Task: estimate the rMS-RPBEl result for Hf2AuCu (space group P4/mmm, No. 123).
Answer: formation energy -0.33 eV per atom

Q: What does WC give for Hf2NbAl (space group P4/mmm, No. 123)?
A: The near-Fermi-level density of states (DOS, window half-width ≈ 0.2 eV) is 1.194 states/eV per atom and the average vF is 2.721 10⁵ m/s.

Q: What does DFT (PBEsol) give for TiMoCN (space group P31m, No. 157)?
A: The formation energy is -0.59 eV per atom.

Task: estimate the DFT (PBEsol) result for MgY4Se7 (space group Cm, No. 8) (+2% uniaxial strain along [010]).
Answer: lowest Γ-point phonon frequency excluding acoustic modes (imaginary reported as negative) 43.04 cm^-1

Task: estimate the PBEsol+SOC result for Zr3Mg2 (space group R-3m).
Answer: near-Fermi-level density of states (DOS, window half-width ≈ 0.2 eV) 1.375 states/eV per atom

Task: estimate the SevenNet-0 (machine-learned potential) result for Ca3As2P (space group P-62m, No. 189) (-0.75% uniaxial strain along [0001]).
Answer: lowest Γ-point phonon frequency excluding acoustic modes (imaginary reported as negative) 71.67 cm^-1

Q: What does DFT (PBEsol) give for ScAuGe (space group F-43m, No. 216)?
A: The lattice thermal conductivity at 300 K, averaged over x, y and z is 14.87 W/m-K and the lattice thermal conductivity (κxx + κyy + κzz)/3 at 300 K with one isotope per element is 14.97 W/m-K.

Task: estimate the HSE03 result for CaPtAsN (space group P4/nmm, No. 129).
Answer: near-Fermi-level density of states (DOS, window half-width ≈ 0.2 eV) 0.386 states/eV per atom

Q: What does HSE06 hybrid DFT give for NbSiAs (space group P4/nmm, No. 129) (-2% biaxial strain in the (110) plane)?
A: The near-Fermi-level density of states (DOS, window half-width ≈ 0.2 eV) is 0.168 states/eV per atom, the strain energy Es is 18.22 meV per atom and the average in-plane normal stress (+ tensile, − compressive) is -9.599 GPa.

Q: What does HSE06 hybrid DFT give for TaZrCN (space group R3m, No. 160)?
A: The theoretical bandgap is 0.00 eV.

Task: estimate the DFT (PBEsol) result for Ti3Mo2Zn (space group Cmmm, No. 65) (remark: without LO-TO splitting).
Answer: top zone-centre optical mode 273 cm^-1

Task: estimate the DFT-LDA result for SrCa2O3 (space group P-3m1, No. 164) (at 12 GPa).
Answer: mean atomic volume 12.9 Å³ per atom

Task: estimate the r2SCAN+SOC result for In2Ga2SeS3 (space group Pm).
Answer: electron effective mass m* 0.41 m0

Task: estimate the DFT (PBEsol) result for Mg5ZnO6 (space group P-6m2, No. 187).
Answer: energy at which optical absorption first reaches 10 per micrometre 4.234 eV, R at 589 nm 9.370 %, 589 nm refractive index 1.882, extinction coefficient k at 589 nm 0.000, 193 nm refractive index 1.973 and extinction coefficient k at 193 nm 0.428

Task: estimate the PET-OMAD-S (machine-learned potential) result for Ca6Mg2N (space group Fm-3m, No. 225).
Answer: mean atomic volume 29.6 Å³ per atom

Q: What does SevenNet-0 (machine-learned potential) give for Sr2RuTlO6 (space group Fm-3m, No. 225) (remark: not the ground state)?
A: The formation energy is -1.62 eV per atom.

Task: estimate the r2SCAN+SOC result for HfPdCuSi2 (space group I-4m2, No. 119).
Answer: formation energy -0.60 eV per atom

Task: estimate the r2SCAN meta-GGA result for ordered HgPbAs0.5PSb0.5 (space group C2, No. 5) (on the lattice of Cd2Pb2AsP2Sb) (remark: without LO-TO splitting).
Answer: top zone-centre optical mode 275 cm^-1

Q: What does PET-OMAD-S (machine-learned potential) give for ordered In0.2Ga0.8Sb0.6As0.4 (space group R3m, No. 160)?
A: The bulk modulus B0 is 51 GPa.

Q: What does r2SCAN meta-GGA give for Ti2AgPdGa2 (space group P-6m2, No. 187) (at 12 GPa)?
A: The near-Fermi-level density of states (DOS, window half-width ≈ 0.2 eV) is 0.651 states/eV per atom.

Task: estimate the SevenNet-l3i5 (machine-learned potential) result for TiNiCuAl (space group F-43m, No. 216) (at 8 GPa).
Answer: mean atomic volume 12.4 Å³ per atom

Q: What does PET-MAD-S 1.6 (machine-learned potential) give for TaGeP (space group P4/nmm, No. 129)?
A: The Voigt–Reuss–Hill shear modulus is 86.07 GPa, the VRH-averaged elastic modulus E is 216.3 GPa, the elastic constant C11 is 249.2 GPa, the elastic constant C12 is 121.5 GPa, the elastic constant C13 is 55.96 GPa and the elastic constant C33 is 369.6 GPa.

Q: What does HSE06+D3(BJ) give for Se2PtS6 (space group C2/m) (remark: doubtful)?
A: The direction-averaged hole mass mh (harmonic mean) is 0.758 m0.

Task: estimate the r2SCAN meta-GGA result for Hg2PCl2 (space group C2/m).
Answer: lowest Γ-point phonon frequency excluding acoustic modes (imaginary reported as negative) 28.83 cm^-1, average high-frequency dielectric constant 6.295 and static refractive index n(0) averaged over directions 2.509

Q: What does WC give for LiHfPtTl (space group F-43m)?
A: The direction-averaged hole mass mh (harmonic mean) is 0.502 m0.

Task: estimate the r2SCAN+D3(BJ) result for HfRuIBr5 (space group Cm, No. 8) (remark: doubtful: the cell and its end members may not have kept one structure).
Answer: enthalpy of mixing ΔH_mix from the P-31m end members HfRuI6 and HfRuBr6 1.929 meV per atom

Task: estimate the DFT (PBEsol) result for Rb2CaCl2I2 (space group I4/mmm, No. 139) (+1% biaxial strain in the (001) plane).
Answer: lowest Γ-point phonon frequency excluding acoustic modes (imaginary reported as negative) 30.24 cm^-1, average high-frequency dielectric constant 3.007, static refractive index n(0) averaged over directions 1.734 and extraordinary minus ordinary refractive index 0.043

Q: What does MS-B86bl give for Ta2HfSi6 (space group C222, No. 21)?
A: The mean atomic volume is 14.9 Å³ per atom.

Task: estimate the DFT-LDA result for BeCd3Se4 (space group P-43m) (remark: doubtful: it includes the strain energy of another functional's geometry).
Answer: formation energy -0.56 eV per atom

Task: estimate the DFT (PBEsol) result for ordered CaCd0.5Zn0.5TeSe (space group Pmm2, No. 25) (remark: doubtful).
Answer: direction-averaged hole mass mh (harmonic mean) 1.290 m0

Task: estimate the DFT (PBEsol) result for YRhCoP2 (space group I-4m2, No. 119) (on the lattice of CaRhCoP2) (remark: without LO-TO splitting).
Answer: top zone-centre optical mode 396 cm^-1

Task: estimate the DFT (PBEsol) result for Ti3MoIn2 (space group P4/mmm, No. 123).
Answer: mean atomic volume 17.5 Å³ per atom